First-principles data

At the GGA-PBEsol level, S_Cl in a sheet of Cl1 Li1 O2 (substitution level 1/8) (remark: doubtful: two programs disagree under PBEsol) shows a largest spin moment on one atom of 0.340 μB.
At the HSE level, a slab cut parallel to the (100) plane of intermetallic Ti6RuFe (~11 Å slab cut parallel to {110} of the tetragonal parent structure, with Ni occupying the outermost Fe sites) shows a work function of 4.13 eV.